1. MgCu (P4mm), (110) surface, 6.6 Å film: DFT (PBEsol) surface energy γ 1.09 J/m2